Computed values

- thermal ALD of IrSi on Si-terminated IrSi(011) (b < a < c setting) using Ir(CH$_{2}$CHCH$_{2}$)$_{3}$ followed by SiH$_{3}$CH$_{3}$, doses: 10 Pa for 2 s then 100 Pa for 10 s, with 5 s purges: a mean-field microkinetic model on r2SCAN+rVV10//rev-vdW-DF2 (worse than guessing on published processes) (remark: this model missed its lab check; growth from the precursor alone may be false; the model has no sink for the precursor's carbon, so any that stays limits growth; unlimited, CVD-like growth from an endless supply of gas, off the film's composition, with solid C favoured) net Ir growth per cycle at 300 °C 3.4 atoms/nm², net Si growth per cycle at 300 °C 5.6 atoms/nm², net Ir growth per cycle at 400 °C 52 atoms/nm², net Si growth per cycle at 400 °C 86 atoms/nm²
- (EtCp)Ir(CO)₂-based thermal Ir ALD on the Ir(111) substrate with N$_{2}$O as counter-reactant, doses: 10 Pa for 2 s then 100 Pa for 10 s, with 5 s purges: a mean-field microkinetic model on optB88-vdW//rev-vdW-DF2 (worse than guessing on published processes) (remark: this model missed its lab check; the precursor already loosens a ligand as it lands; the model has no sink for the precursor's carbon, so any that stays limits growth; unlimited, CVD-like growth from an endless supply of gas, with solid C favoured) net Ir growth per cycle at 200 °C 1.1 atoms/nm², net Ir growth per cycle at 300 °C 200 atoms/nm²